Simulation summary

compound  symmetry  functional  V/N [Å3/atom]
rhombohedral Sn3PS4Cl3  R3  HSE06+D3  28
orthorhombic BaP2N4  Imm2  DFT-PBE  14